When AgAuBi$_{2}$O$_{4}$ [C2/m, monoclinic] is calculated with DFT-r2SCAN, the mean distance from Au to its 2 nearest neighbours is 2.001 Å and the mean distance from Ag to its 2 nearest neighbours is 2.082 Å. When Cu3Au3As2 [Fmmm] is calculated with DFT-r2SCAN, the mean distance from Au to its 2 nearest neighbours is 2.446 Å. When RbCsAg$_{2}$Au$_{2}$P$_{2}$ [C2, monoclinic] is calculated with DFT-r2SCAN, the mean distance from Au to its 2 nearest neighbours is 2.348 Å and the mean distance from Ag to its 2 nearest neighbours is 2.382 Å.